First-principles data

| compound | symmetry | case | method | lowest optical phonon at the zone centre (negative if imaginary) [cm⁻¹] |
|---|---|---|---|---|
| rhombohedral Cd4Hg3S6Se | R3m, No. 160 | at p = 1 GPa | DFT (PBEsol) | 15.47 |